LAK ΔSCF on r2SCAN geometries run on low-density a-InGaZnO4 model with ρ = 4.75 g·cm⁻³, In atom (neighbours O at 2.06, 2.10, 2.14, 2.17 and 2.19 Å; nearest metal Zn at 3.08 Å), defect-free quenched configuration #4 (remark: not checked against measurements; a learned potential made the glass) finished: In 3d binding energy relative to the average for indium in the defect-free film = -0.20 eV